DFT results

r²SCAN shifted to the HSE06 gap gives RuAsSe [P2_1, no. 4] a refractive index at 589 nm (along b) of 4.89, a refractive index at 589 nm (at 50° from c) of 4.73 and a refractive index at 589 nm (at 27° from a) of 4.97.